Simulation summary

formula & symmetry & case & method & remark & result \\
\hline
SiO2 on Si(001) (model 3) & - & Si atom (bonded to 4 Si at 2.34 to 2.37 Å; 3.9 Å from the defect's centre; 8.8 Å into the Si from the interface) at a Si vacancy (charge 0; 8.8 Å into the Si from the interface) in a stack & r2SCAN ΔSCF on HSE06 geometries & atoms' shifts narrowly missed their lab check; one small model of the interface; the frozen core made Si's shifts 12% too large in test molecules & Si 2p binding energy shift with respect to the average in the interior of defect-free silicon -0.10 eV \\
SiO2/Si0.75Ge0.25(001) system with the in-plane lattice parameter fixed to that of Si & - & Si atom (bonded to 2 O at 1.64 to 1.65 Å and 2 Si at 2.31 to 2.33 Å; 0.9 Å into the Si0.75Ge0.25 from the interface) in a stack & HSE06 ΔSCF & atoms' shifts narrowly missed their lab check; one small model of the interface; the alloy is an ordered stand-in; the frozen core made Si's shifts 12% too large in test molecules & EB − ⟨EB⟩ for Si 2p (average taken inside the Si0.75Ge0.25) 1.66 eV \\
diamond cubic Si & Fd-3m & Zn on Si's site next to interstitial Na, charge -1, atom: Si with 3 Si at 2.33 to 2.41 Å, 1 Zn at 2.45 Å and 1 Na at 2.72 Å, 2.4 Å from the defect & r2SCAN ΔSCF & such values missed their lab check; one k-point can split like atoms by about 0.3 eV; the frozen core may make Si's shifts 10 to 20% too large & Si 2p core-level shift (CLS) referenced to the ideal bulk crystal -0.91 eV; Si 2p initial-state CLS vs. defect-free bulk -0.87 eV; screening contribution to the Si 2p binding-energy shift with respect to the pristine crystal -0.04 eV \\
SiO2 on the polar faces of 4H-SiC & - & Si atom (bonded to 4 C at 1.89 Å; 3.6 Å from the defect's centre; 5.7 Å into the 4H-SiC from the interface at the Si face (0001) of 4H-SiC) at interstitial H (charge -1; 2.5 Å into the 4H-SiC from the interface at the Si face (0001) of 4H-SiC) in a stack & HSE06 ΔSCF & atoms' shifts narrowly missed their lab check; one small model of the interface; the frozen core made Si's shifts 12% too large in test molecules & Si 2p chemical shift relative to the same atom in the absence of the defect -0.46 eV \\
amorphous Al2O3 on amorphous SiO2 & - & Si atom (bonded to 3 O at 1.61 to 1.67 Å and 1 Si at 2.31 Å; 1.4 Å from the defect's centre; 0.8 Å into the amorphous SiO2 from the interface) at an O vacancy (charge 0; 1.7 Å into the amorphous SiO2 from the interface) in a stack & HSE06 ΔSCF & atoms' shifts narrowly missed their lab check; one small model of the interface; the frozen core made Si's shifts 12% too large in test molecules & Si 2p chemical shift relative to the same atom in the absence of the defect -0.62 eV \\
monoclinic hafnium oxide & P2_1/c & substitutional tin impurity at the hafnium site neighboring a substitutional silicon impurity at the hafnium site, charge -2, atom: Si with 4 O at 1.63 to 1.71 Å, part of the defect & PBEsol ΔSCF on r2SCAN geometries & such values missed their lab check; the frozen core may make Si's shifts 10 to 20% too large & Si 2p binding energy minus that of silicon substituting for hafnium in charge state 0 -0.63 eV \\
alpha-quartz silica & - & substitutional phosphorus impurity at the silicon site neighboring a substitutional fluorine impurity at the oxygen site, charge -2, atom: Si with 3 O at 1.67 to 1.72 Å, 1 F at 1.71 Å and 1 P at 2.44 Å, 1.2 Å from the defect & r2SCAN ΔSCF & such values missed their lab check; the frozen core may make Si's shifts 10 to 20% too large & Si 2p core-level shift (CLS) referenced to the ideal bulk crystal -2.70 eV; Si 2p initial-state CLS vs. defect-free bulk -1.91 eV; screening contribution to the Si 2p binding-energy shift with respect to the pristine crystal -0.79 eV \\
HfO2/SiO2/(110) Si heterostructure & - & Si atom (bonded to 4 Si at 2.35 to 2.36 Å; 6.4 Å into the Si from the Si/SiO2 interface at the channel's upper face) in a stack & PBEsol ΔSCF on HSE06 geometries & atoms' shifts narrowly missed their lab check; one small model of the interface; the frozen core made Si's shifts 12% too large in test molecules & ΔBE(Si 2p) vs. the mean in the Si interior 0.00 eV; initial-state (IS) term of the Si 2p core-level shift (CLS) with the mean line inside the Si taken as zero 0.00 eV; Si 2p final-state shift vs. the mean BE inside the Si layer 0.00 eV \\